DFT results

With GFN1-xTB (tight binding), we obtain for hexagonal Ru$_{7}$Pt (P$\bar{6}$m2) (remark: without LO-TO splitting) a maximum zone-center phonon frequency (no LO-TO splitting) of 229 cm^-1. With DFT (r2SCAN), we obtain for tetragonal MgCdHg$_{2}$Te$_{4}$ (I$\bar{4}$2m) (remark: without LO-TO splitting) a maximum zone-center phonon frequency (no LO-TO splitting) of 244 cm^-1. With hybrid DFT (HSE06), we obtain for YRh2B2C (I4/mmm) (at 10 GPa) (remark: without LO-TO splitting) a maximum zone-center phonon frequency (no LO-TO splitting) of 1356 cm^-1. With BEEF-vdW, we obtain for Pd2CuGe (Fm-3m) (remark: without LO-TO splitting) a maximum zone-center phonon frequency (no LO-TO splitting) of 177 cm^-1. With SevenNet-0 (machine-learned potential), we obtain for V3IrGaTe8 (R3m) (remark: without LO-TO splitting) a maximum zone-center phonon frequency (no LO-TO splitting) of 231 cm^-1. Calculations on orthorhombic Ni$_{6}$Al$_{5}$Si (Cmmm) with SevenNet-l3i5 (machine-learned potential) (remark: without LO-TO splitting) yield a maximum zone-center phonon frequency (no LO-TO splitting) of 354 cm^-1. With SevenNet-l3i5 (machine-learned potential), we obtain for BaPbSn2O6 (Amm2) (remark: without LO-TO splitting) a maximum zone-center phonon frequency (no LO-TO splitting) of 671 cm^-1. With DFT (PBEsol), we obtain for tetragonal V$_{8}$Ru$_{3}$Pd (P4/mmm) (remark: without LO-TO splitting) a maximum zone-center phonon frequency (no LO-TO splitting) of 348 cm^-1.